Computed values

[LAK on r2SCAN geometries] amorphous oxide with a metal composition of In:Ga:Zn = 5:1:6, Zn atom (neighbours O at 1.95, 1.99, 2.04 and 2.44 Å; nearest metal Zn at 2.97 Å; 1.84 Å from the defect) at an O vacancy (charge +1; the missing O was bonded to 4 Zn; nearest metals Zn at 1.8 Å, Zn at 1.8 Å, Zn at 1.9 Å, Zn at 2.1 Å and Ga at 3.4 Å) (remark: a learned potential made the glass; it may ionize in a larger cell; this form is never the stable one in HSE06): s-like net spin within the atom's PAW radius = 0.032 electrons, p-orbital spin population in the atom's PAW sphere = 0.034 electrons, net spin of d character in the atom's projector augmented-wave sphere = 0.007 electrons